Simulation summary

Within rev-vdW-DF2, the reaction Mo(C6H6)* + O* → Mo* + cyclo[CH(O)CHCHCHCHCH]* on Mo(111) (remark: this method missed its lab check; the saddle is only one stage's, and another may be higher; DFT didn't follow the whole path) is found to have an activation energy relative to the separately adsorbed reactants of 1.83 eV.
Within RPBE//rev-vdW-DF2, the surface reaction CHC* + O* ⟶ C2* + OH* on the Ru(10-11) slab is found to have an activation energy relative to the separately adsorbed reactants of 1.63 eV.